Computed values

Pm-3m ScAl3(110) on Pbcn Rh2S3(100) by r²SCAN+rVV10 with HSE06 band edges (remark: this method failed a lab check: a barrier's change between two metals on one substrate) => n-type Schottky barrier height 0.47 eV, p-type Schottky barrier height 0.67 eV
GaN with an a-Zr0.8Al0.2O1.9 overlayer by dielectric-dependent PBE0 (remark: a learned potential made the glass) => calculated insulator band gap 5.798 eV
AuZn on top of 3C-SiC(001) by r2SCAN => areal energy density of the interface 0.97 J m-2
Y3GaO6(110)/MnS(100) heterojunction by r²SCAN+rVV10 with HSE06 band edges => valence-band offset (film minus the substrate) -2.62 eV, conduction-band offset (film minus the substrate) 0.00 eV
ScPd2Ga on top of O-terminated diamond(111) by r2SCAN => areal energy density of the interface -5.10 J m-2
NbSi2 on top of Ge(110) by r2SCAN => areal energy density of the interface 1.28 J m-2
film of Ti3O(0001) on La2O2S(0001) by r²SCAN+rVV10 => shortest nearest-neighbor distance across the interface 1.95 Å, interface dipole Δ 2.26 eV
Pd substituting for Co at the CoSi2(001)/Si0.5Ge0.5(001) interface, 1.62×10¹⁴ atoms/cm² by r2SCAN (remark: an idealized interface; this method failed its lab check) => n-type Schottky barrier height 0.27 eV, φB,p 0.33 eV
BiOF(001)/Zn3Mo2O9(001) heterojunction by r²SCAN+rVV10 with HSE06 band edges => valence-band offset (film minus the substrate) -0.63 eV
ScCo on top of BP(001) by r2SCAN => areal energy density of the interface 0.52 J m-2
NiSb on top of Si(001) by r2SCAN => areal energy density of the interface 0.73 J m-2
AlSb/Al0.125In0.875As interface (substrate: InAs(001)) by HSE06 + SOC => conduction-band offset (second layer minus the first layer) -1.202 eV, valence-band offset (first layer minus the second layer) 0.270 eV, calculated band gap of the first layer 1.419 eV, calculated band gap of the second layer 0.487 eV